Compound & Space group & Case & Theory & Result \\
\hline
Sr6ZnAl & Cmmm & - & LDA & formation energy -0.1 eV/atom \\
rhombohedral Ca$_4$RuO$_6$ & R$\bar{3}$c & -1.6% uniaxial strain parallel to [0001] & PBEsol & density of states within about 0.4 eV of the Fermi energy 0.276 states/eV per atom; spin polarization near the Fermi level -74.32 %; maximum local spin moment 1.349 Bohr magnetons; E(ε) − E(0) 2.218 meV atom⁻¹; uniaxial normal stress (compression negative) -3.522 GPa \\
orthorhombic Sc$_3$PtGaAl$_2$SnGe & Ima2 & - & HSE06 & formation energy -0.9 eV/atom \\
tetragonal PtInSi & P4/nmm & +1.5% uniaxial strain parallel to [110] & PBEsol & density of states within about 0.2 eV of the Fermi energy 0.332 states/eV per atom; E(ε) − E(0) 1.117 meV atom⁻¹; uniaxial normal stress (compression negative) 1.154 GPa \\
B5PAs3Sb & R3m & - & LDA & calculated bandgap energy 0.5 eV \\
trigonal Pb$_3$Zn$_5$S$_6$Te$_2$ & P3m1 & at the lattice parameters of Cd$_3$Zn$_5$S$_6$Te$_2$ & HSE06 & calculated smallest direct gap 1.532 eV; hole effective mass m$_h$* harmonically averaged over directions 1.375 m0 \\
tetragonal Zr$_2$Co$_2$Sn & P4/mbm & - & TPSS & density of states within about 0.2 eV of the Fermi energy 0.782 states/eV per atom \\
PtNi7 & P-6m2 & +1.2% biaxial strain in the (0001) plane & r2SCAN & magnetization M 0.7 μB per atom \\